Calculated properties

When antipolar orthorhombic (Pbca) Hf0.5Zr0.5O2 with Ga on 9.38% of the cation sites and V on 9.38% of the cation sites (stress-free, one quasi-random Hf13Zr13Ga3V3O64 cell) is calculated with LDA (remark: not checked against measurements), the calculated E<sub>g</sub> (counting any defect levels) is 1.8 eV.
We ran r2SCAN on a Zn atom (neighbours O at 1.87, 1.88 and 1.96 Å; nearest metal Zn at 2.86 Å; 2.35 Å from the defect) at an O vacancy (charge +2; the missing O was bonded to 1 Ga and 2 Zn; nearest metals Zn at 2.1 Å, Zn at 2.3 Å, Ga at 2.9 Å, Zn at 3.1 Å and Zn at 3.2 Å) in amorphous In-Ga-Zn oxide (In:Ga:Zn = 1:1:4) (remark: such values missed their lab check; a learned potential made the glass) and found that its electric quadrupole interaction constant C_Q(⁶⁷Zn) is 49.9 MHz and its quadrupole asymmetry parameter η is 0.38.
We ran rev-vdW-DF2 on SiH<sub>4</sub>* scission to SiH<sub>3</sub>* + H* over Ni-terminated δ-phase Ni<sub>2</sub>Si (100) (lattice axes b < a < c) carrying 5.7 preadsorbed CO per nm² (1.05 nm² cell) (remark: this method missed its lab check on clean surfaces' barriers; the layer rearranges into a higher form than its reference, and a lower one may exist; no saddle was found on the path) and found that its highest energy on the proposed pathway, referenced to products adsorbed on separate slabs is 0.02 eV, its apparent barrier along the proposed path, referenced to the gas-phase reactant is -1.27 eV and its change in peak energy of the proposed reaction pathway from the clean surface, both referenced to the gas phase is 0.33 eV.
When C2H5 adsorbed on Ir(111) precovered with 2.9 PF3 per nm² (1.03 nm² cell) is calculated with r2SCAN+rVV10//rev-vdW-DF2 (remark: the same calculation in rev-vdW-DF2 missed its lab check on clean surfaces), the E<sub>form</sub> using CH<sub>4</sub> gas and H<sub>2</sub> gas as references is 0.78 eV and the adsorption energy penalty vs. the clean surface (positive = weaker binding) is 0.00 eV.
We ran r2SCAN+rVV10 on nitrogen atom adsorbed on the clean (100) facet of ZrN (coverage 0.73 per nm²) (remark: this method missed its lab check) and found that its adsorption energy, defined as E(adsorbate/surface) − E(surface) − E(free adsorbate) is -4.54 eV and its E(adsorbate/surface) − E(surface) − ½E(N<sub>2</sub>) is 0.25 eV.
When the reaction Si-CH3 + H2S → Si-SH + CH4 of one molecule with one Si-CH3 bond in organosilicate glass (SiCOH) with one methyl group to each Si (modelled as Si22C22O33H66) (at one 1.85 Å bond picked for a low product, with the attacked Si bonded to 2 O and 2 C, and the leaving C to 3 H and 1 Si at angles of 111°, 111° and 112° to the bond) is calculated with PBE0-D3(BJ) on r2SCAN+rVV10 geometries (remark: the same calculation in r2SCAN+rVV10 missed its lab check on reaction energies; the glass is a bond-switching model), the energy change on reaction (starting from the free gas and the empty glass, by-product lost to the gas phase, negative if energetically favoured) is -0.80 eV.
When a substitutional B impurity at the Ga site next to an As-on-Ga antisite defect in ZB gallium(III) arsenide (charge +1, Cs symmetry, local vibrational mode: the 2nd highest of 3) is calculated with r2SCAN, the Δω<sub>harm</sub> (¹¹B→¹⁰B at defect B) is 22.6 1/cm.
When a substitutional Co impurity at the Hf site in hafnium diboride [No. 191] is calculated with r2SCAN, the Bader charge on Co is 0.70 e, the Co site moment, m(Co) is 2.12 μ_B, the relaxation volume is -3.4 Å³, the shortest cobalt-boron distance is 2.48 Å and the shortest cobalt-hafnium distance is 3.11 Å.